Calculated properties

Ag2ZnGeSe4 (I-4, no. 82) was studied in r2SCAN, where its average volume per atom equals 24.8 Å3/atom.

an alpha-Zr5Si4(201) slab was studied in r2SCAN, where its surface formation energy equals 1.99 J/m².

K2Te2O5 (potassium pyrotellurite) (P2_1/c, no. 14) was studied in r2SCAN, where its barrier height E_hop for site-to-site electron hopping equals 0.37 eV.

Within r2SCAN, ZnIn2SnP4 (I-42m) is found to have an average volume per atom of 24.2 Å3/atom.

Within r2SCAN, Ti2SnO6 (P-31m) is found to have an electronic dielectric permittivity εel (r2SCAN meta-GGA) of 5.65.

Within r2SCAN, MgZr2Cu (P4/mmm) is found to have a shear elastic modulus of 36 GPa and a Young's modulus E of 94 GPa.

Within HSE06, Al2GeO5 (Pnnm) is found to have a computed minimum direct energy gap of 5.74 eV, a computed energy gap including spin-orbit interaction of 5.74 eV, a calculated density of 3.80 g cm⁻³ and an energy relative to the most stable decomposition products of 9 meV/atom.

a TlCu2Te3(100) slab (Cc, no. 9) was studied in r2SCAN+rVV10, where its surface formation energy equals 0.48 J/m².

Within r2SCAN+rVV10, SrSI (C2/m) is found to have a shear elastic modulus of 8 GPa and a Young's modulus E of 21 GPa.

Within HSE06, Ca5ZnO6 (C2, no. 5) is found to have a computed minimum direct energy gap of 4.98 eV.

Within r2SCAN, a V2Ru3Be(20-21) slab (P-3m1, no. 164) is found to have a vacuum work function of 4.31 eV.

Within the study of a defect in HSE06 (with r2SCAN+rVV10's lattice and size correction), Na on Bi's site in skippenite (Bi2TeSe2) (R-3m) is found to have a HSE06 acceptor ionisation energy of the defect, measured from the top of the valence band of 0.08 eV and a HSE06 depth of the defect's deepest level from the nearer band edge of 0.08 eV.

a B2 YAu(221) slab was studied in r2SCAN, where its surface formation energy equals 1.15 J/m².

Zr2Si (dizirconium silicide) (I4/mcm, no. 140) was studied in PBEsol, where its K0 equals 135 GPa.

Sr2Nb8O11 (I4/mmm, no. 139) was studied in r2SCAN, where its average volume per atom equals 13.3 Å3/atom.

K2Lu(CO3)(PO4) (P2_1/m, no. 11) was studied in r2SCAN, where its calculated density equals 3.44 g cm⁻³, its energy relative to the most stable decomposition products equals 42 meV/atom and its cohesive energy Ec equals 5.60 eV/atom.

Y2Co5B4 (Fmmm) was studied in r2SCAN, where its equilibrium morphology flatness equals 1.14, its area-averaged γ of the equilibrium crystal shape (ECS) equals 2.30 J/m² and its energy of formation for a particle 5 nanometres in size equals -0.243 eV/atom.

Ca4LuO(BO3)3 (LuCOB) (Cm, no. 8) was studied in HSE06, where its computed minimum direct energy gap equals 6.24 eV.

Within r2SCAN, Nb16V15O76(SeO4) (Cm, no. 8) is found to have a magnetic moment per atom of 0.00 μB per atom.

Tl2Pt2O7 pyrochlore was studied in a search for surface states (r2SCAN) (remark: may differ on a face or cut of like energy; a learned potential puts a cut that couldn't be used 0.16 J/m² lower), where its computed extent of unoccupied surface states into the band gap equals 0.16 eV, its computed intrusion of filled surface bands into the bulk gap equals 0.78 eV and its computed total extent of surface states into the band gap equals 0.94 eV.

Within BEEF-vdW, MgPd3 (I4/mmm, no. 139) is found to have an average volume per atom of 16.1 Å3/atom.

calcite-type vanadium(III) borate (R-3c, no. 167) was studied in HSE06, where its computed minimum direct energy gap equals 2.90 eV, its calculated density equals 4.08 g cm⁻³ and its energy relative to the most stable decomposition products equals -32 meV/atom.

Within r2SCAN+U+rVV10, CoMoSeO6 (P21212) is found to have a magnetic moment per atom of 0.00 μB per atom.

Within HSE06+D3, Y12In11GaS36 (Pm, no. 6) is found to have a magnetic moment per atom of 0.00 μB per atom.